Simulation summary

Calculations on PdPt3Ni4Sn8 (No. 107) with r2SCAN (remark: doubtful: the cell and its end members may not have kept one structure) yield a mixing energy relative to PdNiSn2 and PtNiSn2 in the P4mm structure of -0.041 meV atom⁻¹.

Calculations on Pd3PtNi4Sn8 (No. 107) with vdW-DF2 (remark: doubtful: the cell and its end members may not have kept one structure) yield a mixing energy relative to PdNiSn2 and PtNiSn2 in the P4mm structure of -0.384 meV atom⁻¹.